Computed values

HfZr3Cu2 (space group P4mm), fixed HfZr3Au2 cell by LDA (VWN) -> mean density of states in a window of roughly ±0.2 eV centred on E_F 0.695 states/eV per atom
Mg3Ir2RhIn3 (space group P-62m) by HSE06 -> mean density of states in a window of roughly ±0.2 eV centred on E_F 0.366 states/eV per atom
CaYAgGa (space group F-43m) by vdW-DF-C09 -> mean density of states in a window of roughly ±0.2 eV centred on E_F 0.562 states/eV per atom, Fermi-surface average of v_F 5.002 10⁵ m/s
In3Al2P4Sb (space group R3m), +1.5% biaxial strain in the (0001) plane by LDA -> mean density of states in a window of roughly ±0.2 eV centred on E_F 0.034 states/eV per atom
Ca2RhSi (space group Amm2) by LAK -> mean density of states in a window of roughly ±0.2 eV centred on E_F 0.463 states/eV per atom, Fermi-surface average of v_F 4.354 10⁵ m/s
YWO4 (space group Cmmm), -3% (001) biaxial strain, out-of-plane dimension fixed by LAK -> mean density of states in a window of roughly ±0.2 eV centred on E_F 0.389 states/eV per atom
Zr2TaNbGe2 (space group P-4m2) by MS1 -> mean density of states in a window of roughly ±0.2 eV centred on E_F 0.390 states/eV per atom
Rb2NaBeF6 (space group Fm-3m) by AM05 (remark: doubtful: the average over energy may be far from the value at the Fermi level itself, and can even change the other way) -> mean density of states in a window of roughly ±0.2 eV centred on E_F 1.382 states/eV per atom